First-principles data

CaFe<sub>2</sub>C<sub>2</sub> [I4/mmm, #139]
functional: r²SCAN
average volume per atom: 11.8 A^3/atom

Mn<sub>3</sub>Se<sub>4</sub> [P6<sub>3</sub>/m, #176]
functional: SCAN+rVV10
DOS within ~0.4 eV of E<sub>F</sub>: 0.602 states/eV per atom
spin polarisation in the vicinity of the Fermi level: -8.33 %
largest local spin magnetic moment μ<sub>spin</sub>: 3.537 μB

PdInSn [P4mm, #99], under 4 GPa
functional: r²SCAN
a-axis lattice constant: 3.191 angstrom
unit-cell edge length c: 11.87 angstrom
density: 9.345 g/cm³
mean nearest-neighbor separation: 2.896 angstrom

Ti<sub>5</sub>WFe<sub>4</sub> [P4/mmm, #123], under 4 GPa
functional: r²SCAN
a-axis lattice constant: 2.946 angstrom
unit-cell edge length c: 15.12 angstrom
density: 8.185 g/cm³
mean nearest-neighbor separation: 2.555 angstrom
average distance from the Fe site to its 8 nearest neighbors: 2.542 angstrom

Ag<sub>6</sub>Au<sub>2</sub>In [Immm, #71]
functional: MACE-MPA-0 (machine-learned potential)
Voigt–Reuss–Hill shear modulus: 22.95 GPa
VRH-averaged elastic modulus E: 63.15 GPa
Voigt-Reuss-Hill Poisson ratio ν<sub>VRH</sub>: 0.376
longitudinal sound velocity v<sub>l</sub> (polycrystalline): 3.155 km/s
shear sound speed (polycrystalline): 1.407 km/s
θ<sub>D</sub> from the mean sound velocity: 179.0 K

ScHOSe [P2<sub>1</sub>/m, #11]
functional: r²SCAN
average distance from the Sc site to its 3 nearest neighbors: 2.208 angstrom

Li10Zn4O9 [P42/nmc]
functional: PBEsol
hole effective mass m<sub>h</sub>* harmonically averaged over directions: 1.891 m₀

Sc<sub>2</sub>TeN [P4/mmm, #123]
functional: PBEsol
bulk modulus B: 100 GPa

Cs<sub>2</sub>NiF<sub>5</sub> [P4/mmm, #123]
functional: HSE06
Voigt–Reuss–Hill shear modulus: 13.12 GPa
VRH-averaged elastic modulus E: 33.13 GPa
largest local spin magnetic moment μ<sub>spin</sub>: 0.881 μB
Voigt-Reuss-Hill Poisson ratio ν<sub>VRH</sub>: 0.263
longitudinal sound velocity v<sub>l</sub> (polycrystalline): 3.170 km/s
shear sound speed (polycrystalline): 1.798 km/s

MgZn<sub>5</sub>S<sub>6</sub> [C222, #21]
functional: AM05
hole effective mass m<sub>h</sub>* harmonically averaged over directions: 0.412 m₀

MgCd4O5 [I4/m], +2% uniaxial strain along [100]
functional: MACE-MPA-0 (machine-learned potential)
E<sub>strain</sub>: 1.720 meV atom⁻¹
applied uniaxial stress (σ > 0 for tension): 2.067 GPa

NbAlW2Ru4Co8 [I4mm]
functional: r²SCAN
E<sub>f</sub>: 0.04 eV per atom

Mn<sub>2</sub>ZrCSi [Cmcm, #63], alternating spin-up and spin-down (100) planes
functional: r²SCAN
average volume per atom: 12.9 A^3/atom

CdTiO<sub>3</sub> [Pnma, #62]
functional: PBEsol
E<sub>f</sub>: -2.34 eV per atom
observed: CdTiO3 (α): formation enthalpy = -294.42 kcal/mol (298 K)

ScTiN2 [P4/mmm]
functional: PET-OMAD-S (machine-learned potential)
E<sub>f</sub>: -2.01 eV per atom

Sn<sub>3</sub>As<sub>4</sub> [P-43m, #215], under 1 GPa
functional: B3PW91
calculated energy gap: 1.59 eV

Cu2In5 [C2/m]
functional: OFR2
DOS within ~0.2 eV of E<sub>F</sub>: 0.403 states/eV per atom

CrAg<sub>5</sub>P [P4/mmm, #123], in the unit cell of CrPd<sub>5</sub>P
functional: PBEsol
DOS within ~0.2 eV of E<sub>F</sub>: 0.456 states/eV per atom
spin polarisation in the vicinity of the Fermi level: 19.42 %
largest local spin magnetic moment μ<sub>spin</sub>: 3.668 μB
orbital moment m<sub>orb</sub> of the most strongly magnetic element: -0.025 μB

CoIn<sub>2</sub>TiO<sub>6</sub> [R3, #146], biaxially strained by +2.25% in the (0001) plane
functional: HSE12s
calculated energy gap: 0.45 eV

MnSn<sub>2</sub> [I4/mcm, #140], +2.4% uniaxial deformation along [001], cell otherwise fixed
functional: SevenNet-l3i5 (machine-learned potential)
E<sub>strain</sub>: 3.684 meV atom⁻¹
applied uniaxial stress (σ > 0 for tension): 2.268 GPa

ScLaRu2O6 [C2/m]
functional: mBEEF
remark: doubtful: it includes the strain energy of another functional's geometry
E<sub>f</sub>: -2.03 eV per atom

InSiTe3 [P-31m], +1% biaxial strain in the (0001) plane, other dimensions held
functional: vdW-DF2
E<sub>strain</sub>: 1.558 meV atom⁻¹
average in-plane stress (σ<sub>xx</sub> + σ<sub>yy</sub>)/2 (tensile > 0): 0.679 GPa

V<sub>4</sub>S<sub>2</sub>Te<sub>3</sub>Se<sub>3</sub> [Pm, #6]
functional: HISS
net spin moment: 0.44 μB/atom

orthorhombic perovskite LaInO<sub>3</sub>, biaxially strained by -1.2% in the (001) plane
functional: PBEsol
hole effective mass m<sub>h</sub>* harmonically averaged over directions: 1.002 m₀
E<sub>strain</sub>: 3.009 meV atom⁻¹
average in-plane stress (σ<sub>xx</sub> + σ<sub>yy</sub>)/2 (tensile > 0): -2.714 GPa